Formula  Space group  System  Functional  Remark  Result
alumina  R-3  neutral H interstitial (H_i), supercell of 40 atoms, under oxygen-rich conditions  DFT-LDA  -  defect formation energy 4.19 eV
Al4P2AsSb (11-20)  R3m  t_film = 6.1 Å  revTPSS  -  electron affinity 5.03 eV
WSTe  P-3m1  sheet, 1 layer  PBE+D3(BJ)  doubtful  electron affinity 4.41 eV
Ni2InSb  Pmn21  (100) surface, 5.8 Å film  DFT (PBEsol)  -  mean distance to the nearest neighbour 2.528 Å; distance between the film's outermost nuclei 4.264 Å; shortest distance between two atoms 2.479 Å
ZrCuSi2 (100)  P4/nmm  t_film = 5.5 Å  DFT (PBEsol)  -  density of states within about 0.2 eV of the Fermi level 0.566 states/eV per atom
HfSnSe4  I41/a  (001) surface, 13.7 Å film  PET-OMat-S (machine-learned potential)  -  surface energy 0.33 J/m²
alpha-zirconium (10-10)  -  t_film = 8.3 Å  RPBE  -  density of states within about 0.2 eV of the Fermi level 1.678 states/eV per atom
Sn2GeSeTe2  P3m1  Sn-site In (In_Sn) (next to 6 Te), 25% In-doped  DFT (PBEsol)  -  lattice constant a 4.230 Å; lattice constant c 10.60 Å; mean distance from the doped site to its 6 nearest neighbours 3.102 Å; change in volume per atom -1.832 %